Calculated properties

Within PBEsol on HSE06 geometries, a gallium antisite on the nitrogen site in gallium(III) nitride (charge -1, spin 1/2, about Cs symmetry, nucleus: Ga with 4 N at 1.91 to 1.95 Å, 4.94 Å from the atom with the most spin, mean of 2 alike) (remark: the isotropic part lacks core polarization) is found to have a ⁶⁹Ga isotropic hyperfine coupling of 40.0 MHz and a ⁶⁹Ga anisotropic hyperfine parameter b (A∥ = a + 2b) of 2.84 MHz.